Calculated properties

Formula & Case & Functional & Remark & Electron energy E$_{max}$ at peak ionization cross section [eV] \\
\hline
gaseous GaCl2(iPr-amd) & name: dichloro(N,N'-diisopropylacetamidinato)gallium & binary-encounter-Bethe (BEB) theory on Hartree-Fock orbitals with an ωB97M-V threshold & not checked against measurements & 78 \\
gaseous SiH2Me2 & name: dimethylsilane & binary-encounter-Bethe (BEB) theory on G0W0 levels//ωB97X-D3(BJ) & not checked against measurements & 67 \\
gaseous GeMe2(OMe) & name: methoxodimethylgermanium & binary-encounter-Bethe (BEB) theory on G0W0 levels//ωB97X-D3(BJ) & not checked against measurements & 72 \\
gaseous BBr3(SMe2) & name: tribromo(dimethyl sulfide)boron & binary-encounter-Bethe (BEB) theory on G0W0 levels//ωB97X-D3(BJ) & not checked against measurements & 63 \\
gaseous BBrI2 & name: bromodiiodoborane & binary-encounter-Bethe (BEB) theory on G0W0 levels//ωB97X-D3(BJ) & not checked against measurements & 56 \\
gaseous CF3OCF=CF2 & name: perfluoro(methyl vinyl ether) & binary-encounter-Bethe (BEB) theory on G0W0 levels//ωB97X-D3(BJ) & not checked against measurements & 115 \\
gaseous BMe2(hfac) & name: (hexafluoroacetylacetonato)dimethylborane & binary-encounter-Bethe (BEB) theory on G0W0 levels//ωB97X-D3(BJ) & not checked against measurements & 96 \\
gaseous SiFBr & name: bromofluorosilylene & binary-encounter-Bethe (BEB) theory on G0W0 levels//ωB97X-D3(BJ) & not checked against measurements & 68 \\
gaseous InFCl & name: chlorofluoroindium & binary-encounter-Bethe (BEB) theory on G0W0 levels//ωB97X-D3(BJ) & not checked against measurements & 84 \\
gaseous SiMe(OMe)2 & name: dimethoxo(methyl)silicon & binary-encounter-Bethe (BEB) theory on G0W0 levels//ωB97X-D3(BJ) & not checked against measurements & 76 \\
gaseous InBr3(SMe2) & name: tribromo(dimethyl sulfide)indium & binary-encounter-Bethe (BEB) theory on G0W0 levels//ωB97X-D3(BJ) & not checked against measurements & 65 \\
gaseous C3H6 & name: propene & binary-encounter-Bethe (BEB) theory on G0W0 levels//ωB97X-D3(BJ) & not checked against measurements & 72 \\
gaseous SeBr2 & name: selenium dibromide & binary-encounter-Bethe (BEB) theory on G0W0 levels//ωB97X-D3(BJ) & not checked against measurements & 59 \\
gaseous SbCl3(NH3) & name: amminetrichloroantimony & binary-encounter-Bethe (BEB) theory on G0W0 levels//ωB97X-D3(BJ) & not checked against measurements & 66 \\
gaseous PbOCl & name: chlorooxolead & binary-encounter-Bethe (BEB) theory on G0W0 levels//ωB97X-D3(BJ) & not checked against measurements; too low, as an outer core shell is left out & 68 \\
gaseous N2H & name: diazenyl radical & binary-encounter-Bethe (BEB) theory on G0W0 levels//ωB97X-D3(BJ) & not checked against measurements & 88 \\
gaseous SiF2Br2 & name: dibromodifluorosilane & binary-encounter-Bethe (BEB) theory on G0W0 levels//ωB97X-D3(BJ) & not checked against measurements & 76 \\
gaseous InMe3(PMe3) & name: trimethyl(trimethylphosphine)indium & binary-encounter-Bethe (BEB) theory on G0W0 levels//ωB97X-D3(BJ) & not checked against measurements & 70 \\
gaseous In(NHMe)3 & name: tris(methylamido)indium & binary-encounter-Bethe (BEB) theory on G0W0 levels//ωB97X-D3(BJ) & not checked against measurements & 75 \\